Calculated properties

C54 TiSi2(001) / fcc Rh(111) junction, listed from the bottom up, matched at 1:3 surface cells, strained by up to 1.3%, close-packed rows parallel, with a the shortest axis and c the longest by r2SCAN (remark: an idealized interface) -> net Bader charge per area of the lower TiSi2 7.3 e/nm², net Bader charge per area of the upper Rh -7.3 e/nm²